1. Co₇Mn (No. 225): MEAM (force field) V/N 11.1 Å³/atom